Calculated properties

ordered Ta0.5Nb0.5As0.5P0.5 [Imm2, No. 44], (001)-plane biaxial strain: +0.75% / GGA-PBEsol (remark: doubtful: the average over energy may be far from the value at the Fermi level itself, and can even change the other way) / density of states within about 0.2 eV of the Fermi level 0.169 states/eV per atom
FeCo2Sn3 [Cmmm, No. 65], -0.5% strain applied along the [100] axis / GGA-PBEsol / computed band gap 0.00 eV
Ti3V2CN4 [R3m, No. 160], pressure: 3 GPa / SevenNet-l3i5 (machine-learned potential) / volume 9.2 Å³ per atom
ordered W0.75Mo0.25O3 [I4mm, No. 107], +0.8% strain applied along the [001] axis / r2SCAN meta-GGA / volume 14.1 Å³ per atom